tetragonal (P42/nmc) HfO2 with Mg on 6.25% of the cation sites and compensating vacancies on 3.12% of the O sites, clamped to the polar phase's (111) plane at +2% biaxial strain, in its own lowest orientation, one quasi-random Hf30Mg2O62 cell; LDA (remark: not checked against measurements; the tetragonal cell is distorted, and is tetragonal only on average); mean high-frequency relative permittivity: 5.00
monoclinic (P21/c) ZrO2 with Sb on 6.25% of the cation sites and compensating vacancies on 1.56% of the O sites, stress-free, one quasi-random Zr30Sb2O63 cell; LDA (remark: not checked against measurements); mean high-frequency relative permittivity: 5.47
Ge-doped t-Hf0.5Zr0.5O2 (P42/nmc, 6.25% Ge on cation sites), cell and ions relaxed to zero stress, single Hf15Zr15Ge2O64 SQS cell; HSE06 (remark: not checked against measurements; the tetragonal cell is distorted, and is tetragonal only on average; the cell is held, and may deform if free); mean high-frequency relative permittivity: 4.53
polar orthorhombic (Pca21) HfO2 with Gd on 3.12% of the cation sites and Nb on 3.12% of the cation sites, cell and ions relaxed to zero stress, single Hf30GdNbO64 SQS cell; r2SCAN+rVV10 (remark: not checked against measurements); mean high-frequency relative permittivity: 4.78
polar orthorhombic (Pca21) ZrO2 with Al on 6.25% of the cation sites, Si on 3.12% of the cation sites and compensating vacancies on 1.56% of the O sites, stress-free, one quasi-random Zr29Al2SiO63 cell; HSE06 (remark: not checked against measurements; the polar phase is strongly distorted); mean high-frequency relative permittivity: 4.54
P21/c-phase HfO2 with 12.5% of cation sites La, 6.25% of cation sites Ti and 3.12% of O sites vacant to compensate charge, cell and ions relaxed to zero stress, single Hf26La4Ti2O62 SQS cell; r2SCAN+rVV10 (remark: not checked against measurements); mean high-frequency relative permittivity: 4.65
Al-doped tetragonal (P42/nmc) Hf0.5Zr0.5O2 with Al on 6.25% of cation sites and compensating vacancies on 1.56% of O sites, epitaxially strained to the (001) plane of the polar phase at -3% biaxial strain, in its own lowest-energy orientation, single Hf15Zr15Al2O63 SQS; r2SCAN+rVV10 (remark: not checked against measurements; the tetragonal cell is distorted, and is tetragonal only on average); mean high-frequency relative permittivity: 4.78
Lu-Ta co-doped m-HfO2 (P21/c), 12.5 cat% Lu and 12.5 cat% Ta, cell and ions relaxed to zero stress, single Hf24Lu4Ta4O64 SQS cell; r2SCAN+rVV10 (remark: not checked against measurements); mean high-frequency relative permittivity: 4.66
tetragonal (P42/nmc) Hf0.5Zr0.5O2 with Ba on 3.12% of the cation sites and compensating vacancies on 1.56% of the O sites, clamped to the polar phase's (001) plane at +1% biaxial strain, in its own lowest orientation, one quasi-random Zr16Hf15BaO63 cell; LDA (remark: not checked against measurements; the tetragonal cell is distorted, and is tetragonal only on average); mean high-frequency relative permittivity: 5.29
Al,F-codoped t-ZrO2 (P42/nmc) with 6.25% Al on the cation sublattice and 3.12% F on the anion sublattice, cell and ions relaxed to zero stress, single Zr30Al2O62F2 SQS cell; r2SCAN+rVV10 (remark: not checked against measurements); mean high-frequency relative permittivity: 4.92
tetragonal (P42/nmc) ZrO2 with La on 12.5% of the cation sites and compensating vacancies on 3.12% of the O sites, clamped to the polar phase's (111) plane at -2% biaxial strain, in its own lowest orientation, one quasi-random Zr28La4O62 cell; r2SCAN (remark: not checked against measurements; the tetragonal cell is distorted, and is tetragonal only on average); mean high-frequency relative permittivity: 4.95
tetragonal (P42/nmc) HfO2 with Si on 6.25% of the cation sites, clamped to the polar phase's (001) plane at -3% biaxial strain, in its own lowest orientation, one quasi-random Hf30Si2O64 cell; LDA (remark: not checked against measurements; the tetragonal cell is distorted, and is tetragonal only on average); mean high-frequency relative permittivity: 5.03
P21/c-phase Hf0.5Zr0.5O2 with 3.12% of cation sites Y, 3.12% of cation sites Ga and 1.56% of O sites vacant to compensate charge, cell and ions relaxed to zero stress, single Hf15Zr15YGaO63 SQS cell; r2SCAN+rVV10 (remark: not checked against measurements); mean high-frequency relative permittivity: 4.66
Ca-doped tetragonal (P42/nmc) HfO2 with Ca on 3.12% of cation sites and compensating vacancies on 1.56% of O sites, epitaxially strained to the (111) plane of the polar phase at -3% biaxial strain, in its own lowest-energy orientation, single Hf31CaO63 SQS; r2SCAN (remark: not checked against measurements; the tetragonal cell is distorted, and is tetragonal only on average); mean high-frequency relative permittivity: 4.53
polar orthorhombic (Pca21) HfO2 with Sc on 12.5% of the cation sites and Ta on 12.5% of the cation sites, cell and ions relaxed to zero stress, single Hf24Sc4Ta4O64 SQS cell; r2SCAN (remark: not checked against measurements); mean high-frequency relative permittivity: 4.83
polar orthorhombic (Pca21) HfO2 with Ta on 12.5% of the cation sites and compensating vacancies on 3.12% of the cation sites, stress-free, one quasi-random Hf27Ta4O64 cell; r2SCAN (remark: not checked against measurements); mean high-frequency relative permittivity: 4.81
tetragonal (P42/nmc) HfO2 with N on 3.12% of the anion sites and compensating vacancies on 1.56% of the O sites, clamped to the polar phase's (111) plane at -2% biaxial strain, in its own lowest orientation, Hf32O61N2 cell; r2SCAN (remark: not checked against measurements; the tetragonal cell is distorted, and is tetragonal only on average); mean high-frequency relative permittivity: 4.75
3.12 cat.% Al + 3.12 cat.% Y co-doped tetragonal Hf0.5Zr0.5O2 (P42/nmc) with compensating O vacancies on 1.56% of O sites, cell and ions relaxed to zero stress, single Hf15Zr15AlYO63 SQS cell; LDA (remark: not checked against measurements); mean high-frequency relative permittivity: 5.29
O-deficient, Er-doped monoclinic ZrO2 (P21/c), 18.8% of cation sites holding Er and 4.69% of O sites empty for charge neutrality, cell and ions relaxed to zero stress, single Zr26Er6O61 SQS cell; HSE06 (remark: not checked against measurements); mean high-frequency relative permittivity: 4.29
monoclinic (P21/c) ZrO2 with Te on 6.25% of the cation sites, stress-free, one quasi-random Zr30Te2O64 cell; LDA (remark: not checked against measurements); mean high-frequency relative permittivity: 5.44
polar orthorhombic (Pca21) ZrO2 with Y on 6.25% of the cation sites and Nb on 6.25% of the cation sites, cell and ions relaxed to zero stress, single Zr28Y2Nb2O64 SQS cell; LDA (remark: not checked against measurements); mean high-frequency relative permittivity: 5.55
Ba-doped tetragonal (P42/nmc) ZrO2 with Ba on 3.12% of cation sites and compensating vacancies on 1.56% of O sites, epitaxially strained to the (111) plane of the polar phase at -2% biaxial strain, in its own lowest-energy orientation, single Zr31BaO63 SQS; r2SCAN (remark: not checked against measurements; the tetragonal cell is distorted, and is tetragonal only on average); mean high-frequency relative permittivity: 4.93
tetragonal (P42/nmc) Hf0.5Zr0.5O2 with Gd on 6.25% of the cation sites and Ta on 6.25% of the cation sites, stress-free, one quasi-random Hf14Zr14Gd2Ta2O64 cell; r2SCAN (remark: not checked against measurements; the tetragonal cell is distorted, and is tetragonal only on average); mean high-frequency relative permittivity: 4.87
polar orthorhombic (Pca21) ZrO2 with Y on 3.12% of the cation sites and Nb on 3.12% of the cation sites, cell and ions relaxed to zero stress, single Zr30YNbO64 SQS cell; r2SCAN+rVV10 (remark: not checked against measurements); mean high-frequency relative permittivity: 5.08